SnSe (tin selenide), (110) thin film, about 11 Å thick
functional: PW91
remark: doubtful: the k-mesh, or the interpolation on it, may be too coarse
WF: 4.07 eV

orthorhombic ZnGeN2 (Pna21), (100) surface, 8.3 Å film
functional: PET-OMat-S+D3(BJ) (machine-learned potential)
surface energy γ: 1.91 J m⁻²

Ga2In3As5 (R3m), (11-20) surface, 6.3 Å film
functional: PBEsol
conduction band minimum below the vacuum level: 4.64 eV

TiVGe₄ (110) (F222), 8.6 Å film
functional: PBE
WF: 4.00 eV

VSnSe₄ (P2/m), 2D sheet, 1 layer
functional: r²SCAN
remark: doubtful
largest single-site spin moment (m_max): 1.317 μ_B

TaWTe₄ (P6̄m2), neutral vacancy on the tellurium sublattice (V_Te) (next to 3 W), 24-atom cell, from the pure elements
functional: PET-MAD-S 1.6 (machine-learned potential)
remark: doubtful: it includes the strain energy of another functional's geometry
formation energy: 3.12 eV

CdHgZn₂S₄ (Pm)
functional: LDA
cell volume per atom: 21.5 A^3/atom

ZrMoSe₄ (P6̄m2), neutral zirconium on the molybdenum site (Zr_Mo), 24-atom cell
functional: rVV10
electronic density of states near the Fermi level (within about 0.4 eV): 0.505 states/eV per atom